{"formula": "Au", "sg": "Fm3̄m, No. 225", "case": "+1.2% [110] uniaxial strain", "xc": "r2SCAN+D3(BJ)", "electronic density of states near the Fermi level (within about 0.2 eV) [states/eV per atom]": 0.268, "average Fermi velocity [10⁵ m/s]": 14.32}
{"formula": "TiMnTe₄", "sg": "C2/m, No. 12", "case": "(100) in-plane biaxial strain of -0.8%", "xc": "rev-vdW-DF2", "electronic density of states near the Fermi level (within about 0.2 eV) [states/eV per atom]": 0.634, "spin polarisation near the Fermi level [%]": -3.93, "highest spin magnetic moment among all atomic sites [μB]": 2.838, "E_strained − E_unstrained [meV atom⁻¹]": 0.454, "mean in-plane stress (negative in compression) [GPa]": -0.422}
{"formula": "Y3AgPd2Si2Ge", "sg": "Amm2", "xc": "OFR2", "electronic density of states near the Fermi level (within about 0.2 eV) [states/eV per atom]": 0.546}
{"formula": "TiAu₄", "sg": "I4/m, No. 87", "xc": "HSE06 hybrid DFT", "electronic density of states near the Fermi level (within about 0.2 eV) [states/eV per atom]": 0.366}
{"formula": "WTi₂", "sg": "P1̄, No. 2", "xc": "DFT-LDA", "electronic density of states near the Fermi level (within about 0.2 eV) [states/eV per atom]": 1.327}
{"formula": "CoNi₃", "sg": "P6̄m2, No. 187", "case": "(0001) in-plane biaxial strain of +1.5%", "xc": "DFT (PBEsol)", "remark": "doubtful: the average over energy may be far from the value at the Fermi level itself, and can even change the other way", "electronic density of states near the Fermi level (within about 0.2 eV) [states/eV per atom]": 1.442}
{"formula": "RhCo₂Cu₂Al", "sg": "Imm2, No. 44", "xc": "DFT-LDA", "electronic density of states near the Fermi level (within about 0.2 eV) [states/eV per atom]": 1.130, "spin polarisation near the Fermi level [%]": -46.38, "highest spin magnetic moment among all atomic sites [μB]": 1.289}
{"formula": "Cu₂PbS₂Te", "sg": "Imm2, No. 44", "xc": "vdW-DF3-opt2", "electronic density of states near the Fermi level (within about 0.2 eV) [states/eV per atom]": 0.729}